Calculated properties

DD-PBE0 gives interstitial H in a non-crystalline In-Ga-Zn mixed oxide (In:Ga:Zn = 10:1:1 by moles of metal) (remark: a learned potential made the glass; not checked against measurements; some of its traps are shallow in r2SCAN, and may ionise in a larger cell) a standard deviation over samples of the +1/-1 occupancy level, each charge at its most stable site of 0.11 eV.

HISS gives O-vacancy defect in an a-In-Zn-O film composition of In:Zn = 1:2 (atomic) (remark: a learned potential made the glass; not checked against measurements; some of its traps are shallow in r2SCAN, and may ionise in a larger cell) a standard deviation over samples of the +2/0 occupancy level, each charge at its most stable site of 0.15 eV.

DD-PBE0 predicts that interstitial H in a non-crystalline In-Ga-Zn mixed oxide (In:Ga:Zn = 4:2:3 by moles of metal) (remark: a learned potential made the glass; not checked against measurements; some of its traps are shallow in r2SCAN, and may ionise in a larger cell) has a standard deviation over samples of the +1/-1 occupancy level, each charge at its most stable site of 0.25 eV.

HISS predicts that oxygen vacancy, amorphous InGaZnO4, 3 K/ps cooling (remark: a learned potential made the glass; not checked against measurements; some of its traps are shallow in r2SCAN, and may ionise in a larger cell) has a standard deviation over samples of the +2/0 occupancy level, each charge at its most stable site of 0.15 eV.

DD-PBE0 predicts that interstitial H in a non-crystalline In-Ga-Zn mixed oxide (In:Ga:Zn = 2:3:1 by moles of metal) (remark: a learned potential made the glass; not checked against measurements) has a σ[ε(+1/-1)] across samples (lowest-energy site for each q, only the hydride for q = -1) of 0.10 eV.

r²SCAN predicts that interstitial H in amorphous In-Ga-Zn oxide (In:Ga:Zn = 2:1:1) (remark: a learned potential made the glass; not checked against measurements; the RPA puts such levels lower in energy; some of its traps are shallow in r2SCAN, and may ionise in a larger cell) has a standard deviation over samples of the +1/-1 occupancy level, each charge at its most stable site of 0.18 eV.

HSE predicts that O vacancy in a-Ga2O3 (remark: a learned potential made the glass; not checked against measurements; the RPA puts such levels lower in energy) has a standard deviation over samples of the +2/0 occupancy level, each charge at its most stable site of 0.16 eV.

r²SCAN predicts that a-In-Zn-O (In:Zn = 1:3) containing an H_i defect (remark: a learned potential made the glass; not checked against measurements; the RPA puts such levels lower in energy; some of its traps are shallow in r2SCAN, and may ionise in a larger cell) has a standard deviation over samples of the +1/-1 occupancy level, each charge at its most stable site of 0.22 eV.

DD-PBE0 gives interstitial H in amorphous Ga-Zn oxide (Ga:Zn = 2:1) (remark: a learned potential made the glass; not checked against measurements) a σ[ε(+1/-1)] across samples (lowest-energy site for each q, only the hydride for q = -1) of 0.21 eV and a standard deviation over samples of the +1/-1 occupancy level, each charge at its most stable site of 0.18 eV.

HSE06 (relaxed in HSE06) gives a-In-Ga-O (In:Ga = 1:2) containing an H_i defect (remark: a learned potential made the glass; not checked against measurements; the RPA puts such levels lower in energy) a σ[ε(+1/-1)] across samples (lowest-energy site for each q, only the hydride for q = -1) of 0.09 eV and a standard deviation over samples of the +1/-1 occupancy level, each charge at its most stable site of 0.09 eV.

HSE gives interstitial H in a non-crystalline In-Ga-Zn mixed oxide (In:Ga:Zn = 2:1:2 by moles of metal) (remark: a learned potential made the glass; not checked against measurements; the RPA puts such levels lower in energy) a σ[ε(+1/-1)] across samples (lowest-energy site for each q, only the hydride for q = -1) of 0.06 eV.

HISS gives an O vacancy in amorphous In-Ga-Zn oxide (In:Ga:Zn = 1:1:4) (remark: a learned potential made the glass; not checked against measurements) a standard deviation over samples of the +2/0 occupancy level, each charge at its most stable site of 0.21 eV.

HSE06 (relaxed in HSE06) predicts that an O vacancy in amorphous Ga-Zn oxide (Ga:Zn = 1:2) (remark: a learned potential made the glass; not checked against measurements; the RPA puts such levels lower in energy) has a standard deviation over samples of the +2/0 occupancy level, each charge at its most stable site of 0.17 eV.

HSE gives interstitial H in a non-crystalline In-Ga-Zn mixed oxide (In:Ga:Zn = 1:1:2 by moles of metal) (remark: a learned potential made the glass; not checked against measurements; the RPA puts such levels lower in energy) a σ[ε(+1/-1)] across samples (lowest-energy site for each q, only the hydride for q = -1) of 0.13 eV.

HSE predicts that interstitial H in amorphous In-Ga-Zn oxide (In:Ga:Zn = 5:1:6) (remark: a learned potential made the glass; not checked against measurements; the RPA puts such levels lower in energy) has a σ[ε(+1/-1)] across samples (lowest-energy site for each q, only the hydride for q = -1) of 0.11 eV.

HSE predicts that interstitial H in a non-crystalline In-Ga-Zn mixed oxide (In:Ga:Zn = 3:2:1 by moles of metal) (remark: a learned potential made the glass; not checked against measurements; the RPA puts such levels lower in energy) has a σ[ε(+1/-1)] across samples (lowest-energy site for each q, only the hydride for q = -1) of 0.14 eV.

HSE gives O-vacancy defect in an a-Ga-Zn-O film composition of Ga:Zn = 5:1 (atomic) (remark: a learned potential made the glass; not checked against measurements; the RPA puts such levels lower in energy) a standard deviation over samples of the +2/0 occupancy level, each charge at its most stable site of 0.15 eV.

HSE06 (relaxed in HSE06) predicts that a-In-Zn-O (In:Zn = 2:1) containing an H_i defect (remark: a learned potential made the glass; not checked against measurements; the RPA puts such levels lower in energy) has a σ[ε(+1/-1)] across samples (lowest-energy site for each q, only the hydride for q = -1) of 0.11 eV.

DD-PBE0 predicts that an O vacancy in amorphous In-Ga oxide (In:Ga = 3:1) (remark: a learned potential made the glass; not checked against measurements; some of its traps are shallow in r2SCAN, and may ionise in a larger cell) has a standard deviation over samples of the +2/0 occupancy level, each charge at its most stable site of 0.12 eV.

r²SCAN gives a-In-Ga-O (In:Ga = 1:1) containing an H_i defect (remark: a learned potential made the glass; not checked against measurements; the RPA puts such levels lower in energy; some of its traps are shallow in r2SCAN, and may ionise in a larger cell) a standard deviation over samples of the +1/-1 occupancy level, each charge at its most stable site of 0.19 eV.

HISS gives interstitial H in a non-crystalline In-Ga-Zn mixed oxide (In:Ga:Zn = 4:1:1 by moles of metal) (remark: a learned potential made the glass; not checked against measurements; some of its traps are shallow in r2SCAN, and may ionise in a larger cell) a standard deviation over samples of the +1/-1 occupancy level, each charge at its most stable site of 0.15 eV.

DD-PBE0 gives interstitial H in amorphous In-Ga oxide (In:Ga = 2:1) (remark: a learned potential made the glass; not checked against measurements; some of its traps are shallow in r2SCAN, and may ionise in a larger cell) a standard deviation over samples of the +1/-1 occupancy level, each charge at its most stable site of 0.15 eV.